At the r2SCAN level, Ge1 Nb2 (space group I4/mcm) shows a resistivity at 300 K (a) of 78 μΩ cm and a resistivity at 300 K (c) of 48 μΩ cm.
According to r2SCAN, Ba3Ga2Al3 (space group P63/mmc) has a resistivity at 300 K (a) of 84 μΩ cm and a resistivity at 300 K (c) of 130 μΩ cm.
At the r2SCAN level, Cu1 Ni1 Sc1 (space group Cmcm) shows a resistivity at 300 K (a) of 18 μΩ cm, a resistivity at 300 K (b) of 26 μΩ cm and a resistivity at 300 K (c) of 20 μΩ cm.
According to r2SCAN, Mg1 Pt1 Zn2 (space group I4/mmm) has a resistivity at 300 K (a) of 6.6 μΩ cm and a resistivity at 300 K (c) of 12 μΩ cm.